Simulation summary

Task: estimate the r2SCAN+rVV10 result for B$_3$HfW [Cmcm] (partner: Cu(001)).
Answer: DFT (r2SCAN+rVV10) work of adhesion to the copper (001) surface 3.57 J m-2, ratio of work of adhesion to work of cohesion for the interface with Cu(001) (DFT, r2SCAN+rVV10) 0.87 and γ$_{int}$ with Cu(001) (r²SCAN+rVV10) 2.37 J m-2